With r2SCAN, we obtain for Be4NaPt5 [P4/mmm] a net moment of 0.00 μB/atom.
Calculations on CuLuO8W2 [P2/c] with r²SCAN+rVV10 yield a net moment of 0.00 μB/atom.
With r2SCAN, we obtain for Ti2Bi [I4/mmm] a net moment of 0.00 μB/atom.
With HSE06, we obtain for RbNa2Ca2Nb5O16 [P4/mmm] a net moment of 0.00 μB/atom.
With r²SCAN+rVV10, we obtain for AgCa2F8La [I4/mmm] a net moment of 0.00 μB/atom.
With PBEsol, we obtain for Co3Ni8 [C2/m] a net moment of 0.92 μB/atom.
With r2SCAN, we obtain for chalcopyrite cadmium germanium phosphide [I-42d] a net moment of 0.00 μB/atom.
With r²SCANh, we obtain for Mg3Al2N4 [C2/c] a net moment of 0.00 μB/atom.